the CH3CH(C)NCHCNCCH2* + O* → CH3CH(C)NCHCNCCH* + OH* step on the (111) surface of Ni was studied in rev-vdW-DF2, where its carbon-hydrogen distance in the activated complex (bond being broken) equals 1.39 Å, its H-O bond length in the transition state (forming bond) equals 1.31 Å, its magnitude of the TS imaginary frequency with the slab atoms held fixed equals 1507 cm⁻¹, its q_ads(TS), net Bader charge equals -1.89 e and its ZPE correction to Ea,fwd equals -0.15 eV.
An O atom (neighbours Ga at 1.86 Å (which has 5 O), Zn at 1.97 Å (4 O), Zn at 2.14 Å (5 O), In at 2.20 Å (5 O)) in glassy InGaZnO4 (quenched structure 6, no defects) was studied in HSE06 ΔSCF on r2SCAN geometries (remark: not checked against measurements; a learned potential made the glass), where its O 1s binding energy relative to the average for oxygen in the defect-free film equals 0.03 eV.
the reaction Ir(CH2CHCHCH2)Cp(g) + 9 (CH3)2NNH2(g) → Ir(s) + 9 CH3NCH2(g) + 9 HCN(g) + 29/2 H2(g) was studied in ωB97M(2) with measured sublimation enthalpies (remark: the same calculation in ωB97M-V missed its lab check), where its reaction enthalpy at 298 K equals 10.99 eV.
The reaction HfCl4 → HfCl3* + Cl* at a full inhibitor layer of C6H6 (bound by C6H6 → C6H6*; 2.5 per nm²), less one molecule per cell, on bare Ru(0001) (1.57 nm² cell, gas at 10 Pa) was studied in transition-state theory on optB88-vdW//r2SCAN+rVV10 (remark: not checked against measurements; no saddle was found; the inhibitors move aside, over an unknown barrier; the product can fall back, so it assumes a further step that takes 1 s; the products lie above the transition state; with estimated vibrations), where its log10 of the net turnover frequency in s⁻¹ at 150 °C, neglecting competing reactions equals -4.8, its log10 of the net turnover frequency in s⁻¹ at 250 °C, neglecting competing reactions equals -3.9 and its log10 of the net turnover frequency in s⁻¹ at 350 °C, neglecting competing reactions equals -3.3.